Simulation summary

At the PBEsol level, the (100) surface of Ca2Rh2Sb [C2/c] (19.2 Å film) shows a specific surface energy of 1.22 J/m². According to HISS, MnPt2Cu5 [Pbam] has a density of states within about 0.4 eV of the Fermi energy of 0.178 states/eV per atom and a maximum atom-resolved spin moment of 4.424 μ_B. According to HSE06, Sb2ScAlO6 [R3m] has an average volume per atom of 13.0 Å^3/atom. At the TM level, a B2PSb(11-20) slab [R3m] (3.5-Å-thick slab) shows a theoretical Eg of 1.24 eV. At the HSE06 level, Bi4V2O11 [P-1] shows a theoretical widest DOS gap near the Fermi level EF of 3.550 eV and a theoretical E_LUMO − E_HOMO of 3.550 eV. At the r²SCAN+rVV10 level, a zinc-for-copper substitution (site 1 of 2) in Cu2NiSnO4 [P2/m] (substituted fraction x = 1/8) (remark: doubtful: the moment doesn't fit the electron count, so bands are partly filled on this k-mesh) shows a M_tot per cell of 7.833 μ_B and a maximum atom-resolved spin moment of 1.655 μ_B. According to r2SCAN, a neutral missing calcium atom in CaNi5 [P6/mmm] (36-atom simulation cell) has an average nearest-neighbor outward relaxation at the defect site of -0.086 angstrom and a displacement d_max of the most displaced host atom of 0.344 angstrom. According to r2SCAN, a gold-for-rhodium substitution in Mg3TiRh4 [P4/mmm] (substituted fraction x = 1/16) has an energy of substitution of -0.07 eV.